DFT-LDA run on monoclinic (P21/c) HfO2 with Y on 12.5% of the cation sites and compensating vacancies on 3.12% of the O sites, with the dopants filling adjacent cation planes in turn, normal to the polar phase's a axis, σ = 0, Hf28Y4O62 supercell (remark: not checked against measurements) finished: energy relative to the polar Pca21 phase = -26.4 meV per formula unit
DFT (r2SCAN) run on interstitial O2 molecule in amorphous In-Ga-Zn oxide (In:Ga:Zn = 1:3:2), charge -1, as a superoxide ion, with O bonded to Ga at 2.17 Å, and O bonded to Zn at 2.05 Å, In at 2.51 Å (remark: a learned potential made the glass) finished: O-O bond length = 1.326 Å, highest harmonic wavenumber of the defect's atoms, with the host held = 1168 cm-1, mean Bader charge of that O = -0.40 e
DFT-LDA run on perovskite-type SrTiO3 in which zirconium replaces 1 of the titanium atoms in 4 formula units, (001) film, -2% epitaxial strain, P4 structure, pseudocubic cell with a ≤ b (remark: the same calculation in PBEsol on the r2SCAN+rVV10 structure missed its lab check; for one orientation of the dopants) finished: optical permittivity along a = 5.77, optical permittivity along b = 5.77, optical permittivity along c = 5.51
r2SCAN+rVV10 run on amorphous Si3N4 with 4.3 NH2 and 4.3 NH per nm², etch step (*N)SiF3 + HCl(g) → *NH + SiClF3(g) (HCl breaking the last Si-N back bond; once the site has reacted with 2 HF), at the Si that starts bonded to F at 1.58, F at 1.58, F at 1.58 and N at 1.67 Å, whose 1.67 Å bond breaks, 1.16 nm² cell (remark: its edge-sharing tetrahedra may be unusually reactive; one patch of a glass that a learned potential made; one site of one small amorphous model; the surface is metastable, as it has a lower form) finished: highest occupied level of the slab (after the step, with any gaseous product gone, relative to vacuum) = -4.44 eV, lowest unoccupied level of the slab (after the step, with any gaseous product gone, relative to vacuum) = -0.76 eV, change in the cell's outward dipole (after the step, with any gaseous product gone, from the surface before the step) = 0.45 e Å
DFT (r2SCAN) run on cubic BAs (F-43m), W on B's site, charge -1, W relaxed off the site, like an interstitial beside a vacancy (remark: rough, as its electronic state depends on the k-points) finished: displacement of W from the lattice site = 2.00 Å
HSE06 on r2SCAN geometries run on amorphous In-Ga-Zn oxide (In:Ga:Zn = 2:2:1), O atom (bonded to 3 In and 1 Ga; to 2 In and 1 Ga without the defect; 3.74 Å from the defect) at interstitial H (charge -1; as a hydroxyl; nearest metals In at 2.6 Å, In at 2.6 Å, In at 2.8 Å, Zn at 3.1 Å and In at 3.2 Å) (remark: such values missed their lab check; a learned potential made the glass; metals trap two of the electrons, and in HSE06 such forms are almost never as stable as charge +1; includes a lasting rearrangement of the glass) finished: quadrupole coupling C_Q of ¹⁷O = -4.67 MHz
PBEsol on r2SCAN geometries run on amorphous SiO2 between TiN(001) electrodes with 1.7 more O per nm², C on O's site (2.7 Å into the amorphous SiO2 from the electrode's outer plane; nearest its centre are C at 0.0 Å, Si at 1.7 Å and Si at 1.8 Å) in a stack (remark: atoms' shifts narrowly missed their lab check; one small model of the interface; atoms move off their sites) finished: initial-state Si 2p binding-energy shift caused by the defect (one atom 3.3 Å from the defect's centre, the lower in value of 2 sorts there) = -0.59 eV, initial-state Si 2p binding-energy shift caused by the defect (one atom 3.3 Å from the defect's centre, the higher in value of 2 sorts there) = -0.38 eV
HSE06 (relaxed in HSE06) run on one N atom replacing one O atom in amorphous Ga-Zn oxide (Ga:Zn atomic ratio 5:1), O site originally coordinated by two Ga (1.80, 1.83 Å) and one Zn (2.03 Å), Fermi level at the CBM, referenced to ½N2 and ½O2 (remark: a learned potential made the glass; not checked against measurements, and a related check on crystals missed; one site in one model) finished: formation energy (charge +1) = 6.33 eV, formation energy (charge 0) = 4.92 eV, formation energy (charge -1) = 3.38 eV
ωB97M-V//PBE0-D3(BJ) in PySCF run on gas-phase reaction NbF4(NHtBu) → NbF4 + NHtBu (remark: not checked against measurements) finished: bond dissociation enthalpy at 298 K = 319.5 kJ/mol
HSE06-D3(BJ)//r2SCAN+rVV10 run on amorphous Al2O3 with 7.2 OH/nm², MoO2Cl2 adsorbed on a full inhibitor layer of 2,2,6,6-tetramethyl-3,5-heptanedione (enol) (bound by Hthd + OH* → C11H19O2* + H2O; 1.8 per nm²), less one molecule per cell,, supercell area of 1.11 nm² (remark: not checked against measurements; one patch of a glass that a learned potential made; the slab has a lower form) finished: molecular adsorption energy (negative if bound) = -1.80 eV
r2SCAN-D4//ωB97X-D3(BJ) run on the gas-phase dissociative ionization e⁻ + CF3CF=CHF → CF3CFCH + F⁺ + 2 e⁻, parent molecule: (Z)-1,2,3,3,3-pentafluoropropene finished: thermochemical threshold energy at 0 K = 22.62 eV
r2SCAN on r2SCAN+rVV10 geometries run on (101) surface of α-cristobalite SiO2 with a single-silanol density of 4.9 nm⁻², adsorbed product of the step O-TaCl4* + AlMe3 → O-TaMeCl3* + AlMe2Cl (earlier: TaCl5 binds at O-H and loses Cl as HCl), coverage 0.61 × 10¹⁴ cm⁻² (remark: the product may have lower forms) finished: shift of the vacuum level by the adsorbate (relative to the adsorbate-free surface) = 0.03 eV
r2SCAN ΔSCF on r2SCAN+rVV10 geometries run on surface-fluorinated (-111)-oriented monoclinic HfO2 (fluorine areal density 18.3 nm⁻²), surface O atom (bonded to 3 Hf; 3.2 Å below the adsorbate-free surface's top heavy atom; one of 2 alike) beside intact adsorbed SiMe3(NMe2), coverage 0.76 × 10¹⁴ cm⁻² (remark: its lab check passed, but had no case like this; the surface is metastable, as it has a lower form; a bond of the surface opens) finished: core-level O 1s binding energy (from the vacuum level of the adsorbate-free surface, calibrated to one measured line) = 537.53 eV, core-level O 1s binding-energy shift (relative to the substrate's own line) = -0.31 eV, initial-state part of the O 1s shift (relative to the substrate's own line) = -0.34 eV, final-state (screening) part of the O 1s shift (relative to the substrate's own line) = 0.03 eV
B2GP-PLYP-D3(BJ)//ωB97X-D3(BJ) run on gas-phase dissociative ionization e⁻ + AgCl(CNMe) → AgCl + CNMe⁺ + 2 e⁻, CNMe: methyl isocyanide (remark: not checked against measurements) finished: thermochemical threshold energy at 0 K = 13.01 eV
ωB97M-V//ωB97X-D3(BJ) run on gaseous IrH(CO)4, name: tetracarbonylhydridoiridium finished: root-mean-square radius of the extra electron's orbital in the relaxed anion = 2.1 Å
r2SCAN + T-matrix and Boltzmann transport run on 3C-CSi, Pb_Si, neutral, defect concentration 1 × 10²⁰ cm⁻³ (remark: this method missed its lab check) finished: mean phonon-defect scattering rate from the mass change alone (2 THz) = 4.6 ns⁻¹, mean phonon-defect scattering rate from the mass change alone (3 THz) = 69 ns⁻¹, mean phonon-defect scattering rate from the mass change alone (4 THz) = 900 ns⁻¹, mean phonon-defect scattering rate from the mass change alone (6 THz) = 120 ns⁻¹, mean phonon-defect scattering rate from the mass change alone (8 THz) = 63 ns⁻¹, mean phonon-defect scattering rate from the mass change alone (12 THz) = 63 ns⁻¹
r2SCAN on HSE06 geometries run on β-Ga2O3 (C2/m), Na_Ga, charge -1, spin 1/2, on the Ga site with 6 O at a mean 2.00 Å, about C1 symmetry, nucleus: O with 3 Ga at 1.84 to 1.97 Å, 2.8 Å from the atom with the most spin finished: quadrupole coupling eQVzz/h of ¹⁷O = 3.66 MHz, net spin on the atom (in its Voronoi cell) = 0.083 electrons
B2GP-PLYP-D3(BJ)//ωB97X-D3(BJ) run on gas-phase dissociative electron attachment e⁻ + MoF5(SMe) → MoF5 + SMe⁻ (remark: not checked against measurements) finished: thermochemical threshold energy at 0 K = -0.11 eV
DFT (PBEsol) run on La3Pd4 (R-3), r²SCAN geometry finished: mean Fermi velocity = 3.21 ×10⁵ m/s
r2SCAN+rVV10//rev-vdW-DF2 run on the reaction BCl* → B* + Cl* on Rh(111) (remark: the same calculation in rev-vdW-DF2 missed its lab check; the slab's lower magnetic state isn't used) finished: activation barrier from the adsorbed reactant = 0.96 eV
RPBE//r2SCAN+rVV10 run on clean GaN(10-10), reaction Mg (adatom) + Ga (top layer) → Mg (top layer) + Ga (adatom) (an adatom's exchange into the top layer), 1.32 nm² cell (remark: not checked against measurements) finished: activation barrier = 0.66 eV, reverse barrier = 1.70 eV
DFT (PBEsol) run on wurtzite-structure GaN with 16.7% of its cation sites occupied by Sc, uniform switching path through layered-hexagonal, (0001) film, ε_biax = 0%, one quasirandom Ga40Sc8N48 cell finished: spontaneous polarization (half the charge switched along c) = 126.1 μC/cm²
RPBE on r2SCAN geometries run on Cu (Fm-3m), Cu-site S at the energy barrier top for 1/2[1-10] shear on (110) (remark: not checked against measurements) finished: segregation energy (on the site nearest the fault plane, negative if bound) = -0.702 eV
optB88-vdW//rev-vdW-DF2 run on IrCl2* → IrCl* + Cl* on Ir(111) (remark: the same calculation in rev-vdW-DF2 missed its lab check; a bond is so stretched that an adsorbate may be little more than its pieces) finished: activation barrier from the adsorbed reactant = 0.20 eV
HISS run on V_O defect in the interface region of a-HfO2 on a-Al2O3, a-Al2O3 side, 5.1 Å from interface 2, site with 3 Al nearest neighbors (remark: one site in one model; not converged with the cell's size; a lower structure may be missing; the same calculation in HSE06 missed its lab check) finished: effective correlation energy U (charge +1) = -0.18 eV
DFT (PBEsol) run on single adatom of Mo on Ru(0001) with one quarter of its top-layer sites taken by Co (remark: the same calculation in r2SCAN+rVV10 missed its lab check on metal adatoms; the added element's arrangement is assumed) finished: adsorption energy from the free atom (negative if bound) = -6.102 eV
HSE06 (partly with r2SCAN force constants) + T-matrix and Boltzmann transport run on GaP, Sn_P, defects of charge -1, ignoring scattering from mobile carriers (remark: the same calculation in r2SCAN missed its lab check on dopants that give free carriers; the defect's scattering is probably a little low) finished: threshold defect concentration (lowering the lattice thermal conductivity at 300 K by 10%) = 1.4e+18 cm⁻³, threshold defect concentration (lowering the lattice thermal conductivity at 300 K by 50%) = 3.3e+19 cm⁻³
ωB97M-V//r2SCAN+rVV10 run on fluorinated monoclinic ZrO2(-111), with 18.0 F per nm², reaction ZrBr3* + F* + SiBr4(g) → ZrBr4* + SiFBr3(g) at a top Zr atom (originally bonded to already come out onto the surface, 6.4 Å from its site, and has 6 F), in a rebuilt form of the surface, 1.33 nm² cell (remark: not checked against measurements; a state may be metastable; includes a rearrangement of the surface; the surface has many rebuilt forms, and lower ones may exist; the surface is metastable, as it has a lower form) finished: reaction energy of the ligand's uptake = -0.13 eV
r2SCAN+rVV10//rev-vdW-DF2 run on the reaction CHNH2* → CHNH* + H* on Al/Rh-terminated RhAl(110) (remark: not checked against measurements) finished: reaction energy (each species adsorbed separately) = -0.51 eV
DFT (r2SCAN) run on Ge (Fd-3m) with C on 0.463% of the Ge sites (2.0×10²⁰ cm⁻³), periodic array of neutral dopants, at the undoped r2SCAN lattice finished: mean linear lattice strain if the cell were freed = -0.177 %, linear lattice strain per dopant density = -8.75 Å³
rev-vdW-DF2//r2SCAN+rVV10 run on Re(0001) with 3.8×10¹⁴ Cl/cm² on its terrace, etch step *ReCl + *Cl → ReCl2(g) (the Re is an adatom, and takes Cl from the terrace), cell area 1.05 nm² (remark: not checked against measurements; a higher saddle may lie on the way; the open-shell product is less sure) finished: overall barrier (largest rise from any state to a later one, desorption included) = 6.18 eV
r2SCAN+rVV10 run on substitutional F_O defect at the (100) 180° domain wall of Pca2_1 Hf0.5Zr0.5O2, with the tetragonal pattern reversed and the polar layers in register, cations ordered in planes that alternate along c, charge +1, defect at (0.25, 0.75, 0.25) of the non-polar parent's cell, 3-fold O site, one defect per 51 Å² of wall, wall moving with oxygen crossing the cation plane (remark: not checked against measurements) finished: barrier for the same area of wall without the defect = 0.112 eV